Simulation summary

Crystal & System & Functional & Remark & Result \\
\hline
In-Ga-Zn oxide (amorphous, 1:3:2 metal atomic ratio) & Ga atom (bonded to 4 O; 2.53 Å from the defect) at an O vacancy (charge +2; the missing O was bonded to 1 In and 2 Ga; nearest metals Ga at 2.4 Å, In at 2.5 Å, Ga at 2.5 Å, Zn at 2.9 Å and Zn at 3.3 Å) & r²SCAN & such values missed their lab check; a learned potential made the glass & ⁷¹Ga NMR quadrupolar coupling parameter C_Q -29.6 MHz; electric field gradient asymmetry parameter 0.63 \\
4H-silicon carbide & N$_{\mathrm{C}}$–Vac$_{\mathrm{Si}}$ complex, on a hexagonal C lattice site and a quasi-cubic Si lattice site, total spin moment 1 μB in the -2 charge state and 0 μB in the -3 charge state & HISS & - & mass-weighted displacement ΔQ between charge states -2 and -3 0.79 amu^½ Å; largest atomic displacement between the -2 and -3 charge states 0.08 angstrom \\
step NH$_{3}$* + F* → NH$_{2}$* + HF* on NiAl(100) with Al termination & - & harmonic transition-state theory on RPBE//rev-vdW-DF2 & a lower minimum lies just before the saddle; a reactant or product has no intact minimum & log10 of the forward rate coefficient in s⁻¹ per surface site at 200 °C, for unit coverages of the reactants -6.6; log10 of the forward rate coefficient in s⁻¹ per surface site at 300 °C, for unit coverages of the reactants -3.4; log10 of the forward rate coefficient in s⁻¹ per surface site at 400 °C, for unit coverages of the reactants -1.1 \\
an adlayer of CH3O on Si/Ti-terminated Ti5Si3(0001) & 1.44 nm² cell & rev-vdW-DF2 & - & WF at 6.9 per nm² 3.33 eV; WF at 8.3 per nm² 3.37 eV; WF at 9.0 per nm² 3.06 eV; mean Bader partial charge summed over each adsorbate, at 9.0 adsorbates per square nanometer -0.62 e \\
clean GaN(10$\bar{1}$0) surface & etch step CCl4(g) → CCl3 (on 2 Ga) + Cl (on 1 Ga), where the CCl3 is held only through its Cl, with no bond from its C to the surface (CCl4 breaking its C-Cl bond), 0.99 nm² surface cell & rev-vdW-DF2//r2SCAN+rVV10 & not checked against measurements; a far lower form of the product probably exists; the path was followed in a higher electronic state & ΔE (separated reactants → product) -0.33 eV \\
In-Ga-Zn oxide (amorphous, 2:1:1 metal atomic ratio) & O atom (bonded to 2 In and 2 Zn at 1.89 to 2.33 Å), melt-quench model no. 8, without defects & LAK on r2SCAN geometries & such values missed their lab check; a learned potential made the glass & C_Q(¹⁷O) 3.33 MHz \\
zinc-blende ZnS(110), with one H2S for each top Zn, a third of them split into SH and H & recoil ejection of H2S from the surface, H$_{2}$S recoiling as a unit along the outward normal, bound to the surface by 1 S–Zn bond, its S initially 0.76 Å below the uppermost atom, 1.22 nm² supercell at 0 K & r2SCAN molecular dynamics & not checked against measurements & residual outward E$_{trans}$ of escaped H$_{2}$S (est., E$_{recoil}$ = 0.8605 eV) 0.03 eV; residual outward E$_{trans}$ of escaped H$_{2}$S (est., E$_{recoil}$ = 0.9696 eV) 0.12 eV; residual outward E$_{trans}$ of escaped H$_{2}$S (est., E$_{recoil}$ = 1.616 eV) 0.74 eV \\
α-cristobalite SiO$_{2}$(101) with 4.9 single Si-OH groups per nm² & etch step (*NH)(*O)2SiF + H2O(g) → (*O)2SiF(OH)···*NH2 (H2O adding across the Si-N back bond; NH in place of one of the site's O neighbours), 1.63 nm² surface cell & r2SCAN+rVV10 & - & Si-O distance of the newly formed bond in the product 1.66 angstrom; N-H distance of the newly formed bond in the product 1.02 angstrom \\